Compound  Space group  System  Functional  Remark  Result
GaN (gallium nitride)  -  F-Cd pair (F_i–Cd_Ga), charge -1, C1 but nearly Cs symmetry, local vibrational mode: the 7th highest of 8, in a phonon gap  r2SCAN  -  modal KE fraction (N neighbour, 2.27 Å from defect F) 0.40; fractional contribution of the defect's fluorine atom to the kinetic energy of the mode 0.32; fraction of the mode's kinetic energy on a Ga atom 1.99 Å from the defect's F atom 0.10; modal KE fraction (N neighbour, 2.34 Å from defect F) 0.02; inclination to the c axis of the motion of the fluorine atom in the defect 25 degrees
InP (indium phosphide)  -  O interstitial defect (O_i), charge 0, C1 but nearly Cs symmetry, local vibrational mode: the 3rd highest of 5 found about its light atoms, mostly of atoms other than the defect's O  r2SCAN  the defect has a further local mode, which wasn't calculated; may lie within the host's longitudinal optical band  fraction of the mode's kinetic energy on a P atom 1.58 Å from the defect's O atom 0.42; kinetic energy fraction of the mode localized on a P atom near the defect 0.19; modal KE fraction (In neighbour, 2.06 Å from defect O) 0.05
4H-SiC  P63mc  P on Si's site next to S on C's site, 4H polytype, charge +1, Cs symmetry, local vibrational mode: the highest of 3, mostly of atoms other than the defect's P, in a phonon gap  r2SCAN  -  mode KE fraction on one C at 1.80 Å from defect P (higher of 2 values) 0.45; fraction of the mode's kinetic energy on a C atom 1.81 Å from the defect's P atom 0.15; mode KE fraction on one Si at 2.48 Å from defect P (higher of 2 values) 0.10; lower of the kinetic energy distribution (KED) fractions for the 2 carbon atoms 1.80 Å from the defect's phosphorus 0.07; fractional contribution of the defect's phosphorus atom to the kinetic energy of the mode 0.03; lower of the kinetic energy distribution (KED) fractions for the 2 silicon atoms 2.48 Å from the defect's phosphorus 0.03
monoclinic Ga2O3  -  Fe-Be pair (FeGa–BeGa), charge +1, at a 4-fold site of Ga and a 6-fold site of Ga, C1 symmetry, local vibrational mode: the 2nd highest of 2  r2SCAN  may lie within the host's longitudinal optical band  fractional contribution of the defect's beryllium atom to the kinetic energy of the mode 0.58; mode kinetic energy fraction on O at 1.57 Å from the defect Be atom (higher value of 2 such neighbors) 0.09; modal KE fraction (O neighbour, 1.61 Å from defect Be) 0.09; KE(O)/KE(mode) for O at 1.57 Å from defect Be (lower ratio of 2 such atoms) 0.07
corundum (Al2O3)  -  Ga-C pair (GaAl–CAl), charge +2, C1 symmetry, local vibrational mode: the highest of 3  r2SCAN  -  fractional contribution of the defect's carbon atom to the kinetic energy of the mode 0.75; modal KE fraction (O neighbour, 1.29 Å from defect C) 0.16; mode kinetic energy fraction on O at 1.30 Å from the defect C atom (higher value of 2 such neighbors) 0.05; KE(O)/KE(mode) for O at 1.30 Å from defect C (lower ratio of 2 such atoms) 0.02; inclination to the c axis of the motion of the carbon atom in the defect 88 degrees
CdTe (cadmium telluride)  -  P-P pair (PTe–PTe), charge +2, C1 symmetry, local vibrational mode: the 5th highest of 7 found about its light atoms  r2SCAN  -  fractional contribution to the mode's kinetic energy from the defect's other phosphorus atom 0.80; fraction of the mode's kinetic energy on a Te atom 2.59 Å from the defect's P atom 0.11; fraction of the mode's kinetic energy on one of the two P atoms of the defect 0.05; fraction of the mode's kinetic energy on a Cd atom 2.55 Å from the defect's P atom 0.02; vibration angle from a ⟨100⟩ direction for the other defect P atom 27 degrees
ZrSiO4  I4_1/amd, tetragonal  P-P pair (PSi–PSi), charge 0, Cs symmetry, local vibrational mode: the only one  r2SCAN  the structure may be metastable in r2SCAN; may lie within the host's longitudinal optical band  modal KE fraction on the defect P with the smaller d_min(P–O) 0.26; mode kinetic energy fraction on O at 1.53 Å from the defect P atom (higher value of 2 such neighbors) 0.13; KE(O)/KE(mode) for O at 1.53 Å from defect P (lower ratio of 2 such atoms) 0.13; modal KE fraction (O neighbour, 1.54 Å from defect P) 0.07; modal KE fraction (O neighbour, 1.55 Å from defect P) 0.06; angle between the c axis and the displacement of the defect P atom with the shorter nearest-O distance 2 degrees
AlN (aluminum nitride)  -  H-C pair (H_i–C_N), charge +4, C1 symmetry, local vibrational mode: the 3rd highest of 4, a bend or wag of H across its bond to C  r2SCAN  the structure may be metastable in r2SCAN  fractional contribution of the defect's hydrogen atom to the kinetic energy of the mode 0.84; fractional contribution of the defect's carbon atom to the kinetic energy of the mode 0.10; modal KE fraction (N neighbour, 1.64 Å from defect C) 0.05; inclination to the c axis of the motion of the hydrogen atom in the defect 89 degrees
monoclinic ZrO2  P21/c  C on O's site next to Ca on Zr's site, charge +4, at a 3-fold site of O, C1 symmetry, local vibrational mode: the 4th highest of 4  r2SCAN  may lie within the host's longitudinal optical band  fractional contribution of the defect's carbon atom to the kinetic energy of the mode 0.68; mode kinetic energy fraction on O at 1.29 Å from the defect C atom (higher value of 2 such neighbors) 0.11; KE(O)/KE(mode) for O at 1.29 Å from defect C (lower ratio of 2 such atoms) 0.08; modal KE fraction (O neighbour, 1.27 Å from defect C) 0.07
2H-MoS2  P6_3/mmc, hexagonal  O-O pair (OS–OS), 2H polytype, at the measured lattice, charge 0, D3h symmetry, local vibrational mode: the 2nd highest of 4, shared by the defect's O and O  r2SCAN  -  fractional contribution to the mode's kinetic energy from the defect's other oxygen atom 0.33; fraction of the mode's kinetic energy on one of the two O atoms of the defect 0.33; squared amplitude of the normalized mass-weighted eigenvector on a Mo atom 2.06 Å from the defect O, largest of 3 such values 0.07; squared amplitude of the normalized mass-weighted eigenvector on a Mo atom 2.06 Å from the defect O, 2nd largest of 3 such values 0.07; 3rd highest kinetic energy distribution (KED) fraction among the 3 molybdenum atoms 2.06 Å from the defect's oxygen 0.07; inclination to the c axis of the motion of the other atom of the defect's oxygen pair 0 degrees
wurtzite ZnO  P63mc  Ga on Zn's site next to N on O's site, charge 0, Cs symmetry, local vibrational mode: the highest of 4, mainly a stretch of Ga-N  r2SCAN  -  fractional contribution of the defect's nitrogen atom to the kinetic energy of the mode 0.88; fraction of the mode's kinetic energy on a Ga atom 1.85 Å from the defect's N atom 0.08; inclination to the c axis of the motion of the nitrogen atom in the defect 73 degrees
cubic Y2O3  Ia-3, cubic  vacancy-N pair (VY–NO), charge +2, C1 symmetry, local vibrational mode: the 3rd highest of 3  r2SCAN  -  modal KE fraction (O neighbour, 1.27 Å from defect N) 0.42; modal KE fraction (O neighbour, 1.26 Å from defect N) 0.41; fractional contribution of the defect's nitrogen atom to the kinetic energy of the mode 0.18
2H-WSe2  -  O-Cl pair (OSe–ClSe), 2H polytype, at the measured lattice, charge +1, C3v symmetry, local vibrational mode: the 3rd highest of 4  r2SCAN  may lie within the host's longitudinal optical band  fractional contribution of the defect's chlorine atom to the kinetic energy of the mode 0.25; squared amplitude of the normalized mass-weighted eigenvector on a W atom 2.06 Å from the defect O, largest of 3 such values 0.04; squared amplitude of the normalized mass-weighted eigenvector on a W atom 2.06 Å from the defect O, 2nd largest of 3 such values 0.04; 3rd highest kinetic energy distribution (KED) fraction among the 3 tungsten atoms 2.06 Å from the defect's oxygen 0.04; inclination to the c axis of the motion of the chlorine atom in the defect 0 degrees
diamond-cubic Ge  Fd-3m  In on Ge's site next to Si on Ge's site, at the measured lattice, charge -1, C3v symmetry, local vibrational mode: the 2nd highest of 2, mainly a stretch of In-Si  r2SCAN  -  fractional contribution of the defect's silicon atom to the kinetic energy of the mode 0.85; modal KE fraction (In neighbour, 2.51 Å from defect Si) 0.09; fraction of the mode's kinetic energy on a Ge atom 2.38 Å from the defect's Si atom 0.02; tilt of the defect Si atom's oscillation direction away from ⟨111⟩ 0 degrees
A-La2O3  -  Hf-Al pair (HfLa–AlLa), charge +1, C1 but nearly Cs symmetry, local vibrational mode: the 5th highest of 5  r2SCAN  may lie within the host's longitudinal optical band  fraction of the mode's kinetic energy on a nearby O atom (larger contribution of 2 such atoms) 0.23; squared amplitude of the normalized mass-weighted eigenvector on a nearby O atom (smaller value of 2 such atoms) 0.15; fractional contribution of the defect's aluminum atom to the kinetic energy of the mode 0.14; KE(O)/KE(mode) for O at 1.81 Å from defect Al (maximum over 3 such atoms) 0.10; mode kinetic energy fraction on O at 1.81 Å from the defect Al atom (2nd highest value among 3 such neighbors) 0.06; mode kinetic energy fraction on O at 1.81 Å from the defect Al atom (3rd highest value among 3 such neighbors) 0.06
HfSiO4  I4_1/amd, tetragonal  La-B pair (LaHf–BSi), charge -1, Cs symmetry, local vibrational mode: the 2nd highest of 2, mostly of atoms other than the defect's B, in a phonon gap  r2SCAN  may lie within the host's longitudinal optical band  modal KE fraction (O neighbour, 1.48 Å from defect B) 0.20; mode kinetic energy fraction on O at 1.46 Å from the defect B atom (higher value of 2 such neighbors) 0.14; KE(O)/KE(mode) for O at 1.46 Å from defect B (lower ratio of 2 such atoms) 0.14; modal KE fraction (O neighbour, 1.49 Å from defect B) 0.13; fractional contribution of the defect's boron atom to the kinetic energy of the mode 0.09